Simulation summary

According to r2SCAN, HfZr9Al2 (space group P4/mmm, #123) has an optical dielectric constant (real part, 633 nm) of -4.7 and a dielectric loss factor ε″ at 633 nm wavelength of 23. At the r2SCAN level, SrZn3In9 (space group C2/m, #12) shows an optical dielectric constant (real part, 633 nm) of -35 and a dielectric loss factor ε″ at 633 nm wavelength of 26. At the r²SCAN+U level, SrCaTiNbO6 (space group F-43m, #216) shows an optical dielectric constant (real part, 633 nm) of 1.5 and a dielectric loss factor ε″ at 633 nm wavelength of 0.18. According to r2SCAN, Ti3V3N (space group Fd-3m) has an optical dielectric constant (real part, 633 nm) of 2.5 and a dielectric loss factor ε″ at 633 nm wavelength of 32. At the r2SCAN level, MgNiCu2 (space group I4/mmm) shows an optical dielectric constant (real part, 633 nm) of -6.5 and a dielectric loss factor ε″ at 633 nm wavelength of 17. At the r2SCAN level, Ni3Au2In2 (space group R-3m, #166) shows an optical dielectric constant (real part, 633 nm) of -5.5 and a dielectric loss factor ε″ at 633 nm wavelength of 12. According to r2SCAN, Au4In (space group Imma, #74) has an optical dielectric constant (real part, 633 nm) of -16 and a dielectric loss factor ε″ at 633 nm wavelength of 16. According to r2SCAN, La3Ga2Al3 (space group Cmcm, #63) has an optical dielectric constant (real part, 633 nm) of 0.95 and a dielectric loss factor ε″ at 633 nm wavelength of 18. At the r2SCAN level, Sr3Ni2Ga3 (space group C2/m, #12) shows an optical dielectric constant (real part, 633 nm) of -4.8 and a dielectric loss factor ε″ at 633 nm wavelength of 11. At the r2SCAN level, YAgZn11 (space group C2/m, #12) shows an optical dielectric constant (real part, 633 nm) of -6.5 and a dielectric loss factor ε″ at 633 nm wavelength of 26. According to r2SCAN, Hf5Ru6Ga (space group Immm) has an optical dielectric constant (real part, 633 nm) of 11 and a dielectric loss factor ε″ at 633 nm wavelength of 22. According to r2SCAN, Pd2Pt4Cu3 (space group P3m1, #156) has an optical dielectric constant (real part, 633 nm) of -14 and a dielectric loss factor ε″ at 633 nm wavelength of 17. According to r2SCAN, Cu8Au2Si (space group C2/m, #12) has an optical dielectric constant (real part, 633 nm) of -12 and a dielectric loss factor ε″ at 633 nm wavelength of 8.5. At the r2SCAN level, WNi9Al2 (space group P4/mmm, #123) shows an optical dielectric constant (real part, 633 nm) of -5.4 and a dielectric loss factor ε″ at 633 nm wavelength of 33. At the r2SCAN level, BaRhPdAs2 (space group I-4m2, #119) shows an optical dielectric constant (real part, 633 nm) of -0.72 and a dielectric loss factor ε″ at 633 nm wavelength of 6.9. At the r2SCAN level, Mg4Ir7P6 (space group Im-3m, #229) shows an optical dielectric constant (real part, 633 nm) of 18 and a dielectric loss factor ε″ at 633 nm wavelength of 18. According to r2SCAN, Cu4AuZn (space group P6/mmm, #191) has an optical dielectric constant (real part, 633 nm) of -13 and a dielectric loss factor ε″ at 633 nm wavelength of 7.3. According to r2SCAN, rocksalt DyP has an optical dielectric constant (real part, 633 nm) of 7.2 and a dielectric loss factor ε″ at 633 nm wavelength of 10. According to r2SCAN, ScPd3Ga (space group Cmcm, #63) has an optical dielectric constant (real part, 633 nm) of 0.90 and a dielectric loss factor ε″ at 633 nm wavelength of 13. At the r²SCAN+rVV10 level, LaAuBi2 (space group I4/mmm) shows an optical dielectric constant (real part, 633 nm) of 1.1 and a dielectric loss factor ε″ at 633 nm wavelength of 29. According to r2SCAN, VCrCoIr (space group Pmmm, #47) has an optical dielectric constant (real part, 633 nm) of 0.30 and a dielectric loss factor ε″ at 633 nm wavelength of 37. According to r2SCAN, Ba2InGa7 (space group P-4m2, #115) has an optical dielectric constant (real part, 633 nm) of 0.29 and a dielectric loss factor ε″ at 633 nm wavelength of 26. At the r2SCAN level, MoPt6Ga (space group P4/mmm, #123) shows an optical dielectric constant (real part, 633 nm) of 10 and a dielectric loss factor ε″ at 633 nm wavelength of 38. According to r2SCAN, SrY2Sn9 (space group P4/mmm) has an optical dielectric constant (real part, 633 nm) of -24 and a dielectric loss factor ε″ at 633 nm wavelength of 22. At the r2SCAN level, ZrPt (space group Pnma, #62) shows an optical dielectric constant (real part, 633 nm) of 3.9 and a dielectric loss factor ε″ at 633 nm wavelength of 22. According to r2SCAN, FeRhPtZn (space group F-43m, #216) has an optical dielectric constant (real part, 633 nm) of 5.4 and a dielectric loss factor ε″ at 633 nm wavelength of 24. At the r2SCAN level, WCo3 (space group P-6m2, #187) shows an optical dielectric constant (real part, 633 nm) of -15 and a dielectric loss factor ε″ at 633 nm wavelength of 38. According to r2SCAN, CuAu6Al2 (space group Fmmm, #69) has an optical dielectric constant (real part, 633 nm) of -17 and a dielectric loss factor ε″ at 633 nm wavelength of 11. According to r2SCAN, LaSnSi (space group Cmcm, #63) has an optical dielectric constant (real part, 633 nm) of -1.7 and a dielectric loss factor ε″ at 633 nm wavelength of 18. At the r2SCAN level, TiNiIrZn (space group F-43m, #216) shows an optical dielectric constant (real part, 633 nm) of 6.4 and a dielectric loss factor ε″ at 633 nm wavelength of 18. At the r2SCAN level, Ca3Pt2Zn2P4 (space group P-3m1, #164) shows an optical dielectric constant (real part, 633 nm) of 0.23 and a dielectric loss factor ε″ at 633 nm wavelength of 6.5. At the r2SCAN level, BaPtIn2Ge (space group I4mm, #107) shows an optical dielectric constant (real part, 633 nm) of 1.2 and a dielectric loss factor ε″ at 633 nm wavelength of 22.